DFT results

With ωB97M-V//ωB97X-D3(BJ), we obtain for gaseous TaF4(C2H4) (name: (ethylene)tetrafluorotantalum) (remark: not checked against measurements) an ionization energy (adiabatic) of 7.27 eV. Calculations on P on Si's site at the stacking fault on (0001) in TaSi2 (space group P6222) (with a shift of 1/6[2-1-10]) with r²SCAN yield a net atomic charge of P from Bader analysis, site nearest the fault plane of -1.05 e, a d_min(P–X) at the site nearest the fault plane, X = any neighboring atom of 2.533 angstrom, a QTAIM charge of P at a site remote from the fault of -1.05 e, a P nearest-neighbour distance far from the fault plane of 2.559 angstrom and a defect relaxation volume away from the fault, in the bulk-like region of -1.1 Å^3. With ωB97M-V//ωB97X-D3(BJ), we obtain for the dissociation of gaseous WCl3(OH)⁻ into WCl3⁻ and OH (remark: not checked against measurements) a ΔE of dissociation at 0 K of 4.44 eV. Calculations on the Cu_Ti defect in anatase (TiO2) with r²SCAN with HSE06 band edges (remark: not converged with the cell's size; less sure for a partly filled d or f shell; the host's gap is unsure; this method missed its lab check) yield a transition level ε(-2/-3) measured from the VBM of 3.30 eV and a transition level ε(-2/-3) measured down from the CBM of 0.33 eV.